Calculated properties

We ran HSE06 on a nitrogen self-interstitial in cubic boron nitride (charge 0, spin 1/2, about D2 symmetry, nucleus: B with 4 N at 1.55 to 1.56 Å, 6.03 Å from the atom with the most spin, mean of 4 alike) (remark: in a test radical the isotropic part was over 25% off the all-electron value) and found that its principal ¹¹B hyperfine value (smallest in size) is 1.63 MHz, its principal ¹¹B hyperfine value (middle in size) is 1.73 MHz, its principal ¹¹B hyperfine value (largest in size) is 1.94 MHz and its core-polarization part of the isotropic ¹¹B hyperfine coupling is -0.03 MHz.
When the boron–boron complex (B(Ga)–B(Ga)) in wurtzite gallium nitride (charge +1, spin 1/2, about C1 symmetry, nucleus: B with 4 N at 1.60 to 1.66 Å, part of the defect, 1.6 Å from the atom with the most spin) is calculated with HSE06 (remark: in a test radical the isotropic part was over 25% off the all-electron value), the principal ¹¹B hyperfine value (smallest in size) is -17.2 MHz, the principal ¹¹B hyperfine value (middle in size) is -25.0 MHz, the principal ¹¹B hyperfine value (largest in size) is -26.1 MHz and the core-polarization part of the isotropic ¹¹B hyperfine coupling is 2.19 MHz.
When the boron–fluorine complex (B(Si)–F(O)) in alpha-quartz silica (P3_221) (charge -1, spin 1/2, about C1 symmetry, nucleus: B with 3 O at 1.43 to 1.44 Å and 1 F at 1.48 Å, part of the defect, 3.45 Å from the atom with the most spin) is calculated with HSE06 (remark: this charge is never the stable one; in a test radical the isotropic part was over 25% off the all-electron value), the principal ¹¹B hyperfine value (smallest in size) is 3.17 MHz, the principal ¹¹B hyperfine value (middle in size) is 3.67 MHz, the principal ¹¹B hyperfine value (largest in size) is 7.86 MHz and the core-polarization part of the isotropic ¹¹B hyperfine coupling is -0.68 MHz.
When the boron–vacancy complex (B(Si)–V(Si)) in zinc-blende Si0.5Ge0.5 (F-43m) (an ordered alloy, charge -1, spin 1, about Cs symmetry, nucleus: B with 4 Ge at 2.08 to 2.19 Å, part of the defect, 5.89 Å from the atom with the most spin) is calculated with HSE06 (remark: in a test radical the isotropic part was over 25% off the all-electron value), the principal ¹¹B hyperfine value (smallest in size) is 0.13 MHz, the principal ¹¹B hyperfine value (middle in size) is 0.14 MHz, the principal ¹¹B hyperfine value (largest in size) is 1.13 MHz and the core-polarization part of the isotropic ¹¹B hyperfine coupling is -0.39 MHz.
When the boron–phosphorus complex (B(Si)–P(Si)) in β-silicon nitride (charge -1, spin 1/2, about C1 symmetry, nucleus: B with 4 N at 1.59 to 1.61 Å, part of the defect, 3.04 Å from the atom with the most spin) is calculated with HSE06 (remark: this charge is never the stable one; in a test radical the isotropic part was over 25% off the all-electron value), the principal ¹¹B hyperfine value (smallest in size) is 58.7 MHz, the principal ¹¹B hyperfine value (middle in size) is 59.0 MHz, the principal ¹¹B hyperfine value (largest in size) is 76.4 MHz and the core-polarization part of the isotropic ¹¹B hyperfine coupling is -5.50 MHz.